r2SCAN with HSE06 band edges gives Y substituting for Ga in rhombohedral IGZO (R3m) (best-case growth conditions for incorporation, μ_Y = -8.16 eV and μ_Ga = -3.76 eV with the elemental standard states as zero) (remark: not checked against measurements) a formation energy with Fermi level at valence band top (charge 0) of 1.21 eV and a formation energy with Fermi level in mid gap of 1.21 eV. HSE06 + Boltzmann transport with a constant relaxation time predicts that CoAs2 (Pnnm) (r2SCAN structure, axes c < a < b) (remark: the same calculation in r2SCAN missed its lab check on Hall coefficients for a constant mean free path; a component's sign depends on the scattering that is assumed; so anisotropic that a polycrystal's value can lie far from the mean) has an ordinary weak-field Hall coefficient at 295 K (negative if electron-like) (field along a) of -1.50 ×10⁻¹⁰ m³/C, an ordinary weak-field Hall coefficient at 295 K (negative if electron-like) (field along b) of -1.70 ×10⁻¹⁰ m³/C, an ordinary weak-field Hall coefficient at 295 K (negative if electron-like) (field along c) of -4.50 ×10⁻¹⁰ m³/C and an ordinary weak-field Hall coefficient at 295 K (negative if electron-like) (averaged over directions) of -2.57 ×10⁻¹⁰ m³/C. rev-vdW-DF2//r2SCAN+rVV10 gives the reaction O-H* + Mo(NtBu)2(NMe2)2 → O-Mo(NtBu)2(NMe2)* + HNMe2 (Mo(NtBu)2(NMe2)2 = bis(tert-butylimido)bis(dimethylamido)molybdenum) on hydroxylated ZrO2(-111) in the monoclinic phase, with 4.5 bridging OH/nm² (simulation cell cross-section 1.33 nm²) (remark: r2SCAN+rVV10 missed its lab check on barriers; a lower path may exist; includes a rearrangement of the surface) an activation barrier (from the adsorbed state) of 0.55 eV. LAK on r2SCAN geometries predicts that an O atom (bonded to 2 Ga and 2 Zn; 3.77 Å from the defect) at interstitial H (charge +1; as a hydroxyl; nearest metals Ga at 2.5 Å, Ga at 2.5 Å, In at 2.6 Å, Ga at 2.9 Å and Ga at 3.3 Å) in a-In–Ga–Zn–O with cation ratio In:Ga:Zn = 1:2:1 (remark: such values missed their lab check; a learned potential made the glass) has a quadrupole coupling C_Q of ¹⁷O of -2.54 MHz. ωB97M-V//ωB97X-D3(BJ) predicts that RuH(g) + e⁻ → Ru(g) + H⁻(g) (remark: not checked against measurements; an atom's spin-orbit lowering may be too small) has a thermochemical threshold energy at 0 K of 1.97 eV. harmonic transition-state theory on RPBE//rev-vdW-DF2 gives the reaction WO(C2H4)Cl3* → WOCl3* + C2H4* on W(110) (remark: the barrier may be far too high, as the path may not begin at the reactant's lowest pose; only an estimate, as no saddle converged) a log10 of the backward rate constant in s⁻¹ (300 °C, per site at unit coverages) of -3.6. LAK on r2SCAN geometries gives the metal atom (of those within 4 Å) whose 1s level changes most at an O vacancy (charge +2) in a-In–Ga–Zn–O with cation ratio In:Ga:Zn = 1:4:1 (remark: such values missed their lab check; a learned potential made the glass; some sites include a lasting rearrangement of the glass) a size of the quadrupole coupling C_Q of ⁷¹Ga (mean over 6 sites where that is Ga) of 24.2 MHz, a size of the quadrupole coupling C_Q of ⁷¹Ga (lowest of 6 sites where that is Ga) of 9.0 MHz, a size of the quadrupole coupling C_Q of ⁷¹Ga (highest of 6 sites where that is Ga) of 51.9 MHz and a scatter (1σ) of the size of the quadrupole coupling C_Q of ⁷¹Ga (over 6 sites where that is Ga) of 15.1 MHz. transition-state theory on optB88-vdW//r2SCAN+rVV10 predicts that tetrakis(ethylmethylamido)hafnium adsorbed on bare noncrystalline HfO2 (1.19 nm² supercell, gas pressure 10 Pa) (remark: not checked against measurements; crowded by its periodic images; one patch of a glass that a learned potential made; the adsorbed molecule has a nearly broken bond) has a log10 of the equilibrium fractional coverage by the intact molecule, ignoring reactions (250 °C) of 0.0.